First-principles data

formula; space group; system; theory; remark; volume per atom [Å³/atom]
YScInN3; I4mm; -2% biaxial strain in the (100) plane; r²SCAN; -; 12.6
CoNi₂Si₆; #164; ε_biax = +1.5% in the (0001) plane; PBE; -; 13.4
Cd2Sn4S3Se3; P2/m; -; PBEsol; -; 23.8
Ba₂HgGeO₅; #25; -; r²SCAN; -; 17.3
BaSrTi₂O₆; #160; ε_biax = +1.5% in the (0001) plane; PET-OMAD-S (machine-learned potential); -; 12.6
YLuSe₂F₂; #166; ε_biax = -0.8% in the (0001) plane; r2SCAN+D3(BJ); -; 20.0
TiCo₂Al; #123; -; EAM (force field); doubtful: it relaxed to a cell whose proportions differ from the given one's by over 8%; 13.9
Y₂PCl₃; #123; ε_biax = -0.75% in the (100) plane; PBEsol; -; 25.7
L12 AgAu₃; -; ε_biax = +1% in the (001) plane; SevenNet-l3i5 (machine-learned potential); -; 18.2
BaCaZr₂O₆; #44; uniaxially strained by -2.25% along [100]; rigid-ion Morse (force field); -; 13.9
TiSi₄C₅; #119; -; PET-MAD-S 1.6 (machine-learned potential); -; 10.9
Sr₂TiSnO₆; #123; at 5 GPa; vdW-DF-cx; -; 12.5